First-principles data

Ir(111)-(2×2) with 0.25 ML of O in fcc sites, surface Ir atom (bonded to 9 Ir, and to F of the adsorbate; 1.2 Å below the adsorbate-free surface's top heavy atom) beside reacted hexafluorobutadiene (split into F (on Ir) and C4F5 (on Ir and O)), adsorbate coverage of 0.98 per nm²
functional: r2SCAN on r2SCAN+rVV10 geometries
remark: other products may be lower
ground-state Bader charge of Ir: 0.30 e
Bader charge of Ir with the core hole (hole charge included): 0.12 e